Computed values

Task: estimate the vdW-DF-C09 result for cadmium incorporated on the silver sublattice in tetragonal MoPd₉Ag₂ (space group No. 123) (1/4 substitution).
Answer: density of states within about 0.4 eV of the Fermi energy 0.970 states/eV per atom

Q: What does GGA-PBEsol give for an orthorhombic PuSb₂(110) slab (space group No. 64) (film thickness 8.6 Å)?
A: The density of states within about 0.4 eV of the Fermi energy is 2.462 states/eV per atom, the spin polarization near EF is 86.52 % and the largest single-site spin moment (m_max) is 5.061 Bohr magnetons.

Task: estimate the HSE result for tetragonal LaAgIn₅ (space group No. 123).
Answer: density of states within about 0.4 eV of the Fermi energy 0.375 states/eV per atom

Q: What does HSEsol give for manganese incorporated on the tungsten sublattice in hexagonal WC (1/18 substitution)?
A: The density of states within about 0.4 eV of the Fermi energy is 0.093 states/eV per atom.

Task: estimate the v2-sregTM result for In5CP2N2 (space group C2/m).
Answer: density of states within about 0.4 eV of the Fermi energy 0.423 states/eV per atom

Task: estimate the GGA-PBEsol result for nitrogen incorporated on the oxygen sublattice (4-fold site) in tetragonal Ti₃O₄ (space group No. 139) (1/20 substitution).
Answer: density of states within about 0.4 eV of the Fermi energy 0.333 states/eV per atom

Task: estimate the GGA-PBEsol result for tetragonal ScHfPd₆ (space group No. 123).
Answer: density of states within about 0.4 eV of the Fermi energy 0.465 states/eV per atom

Q: What does optB88-vdW give for monoclinic ordered CoNi₃Si₀.₅Ge₁.₅ (space group No. 6)?
A: The density of states within about 0.4 eV of the Fermi energy is 0.603 states/eV per atom.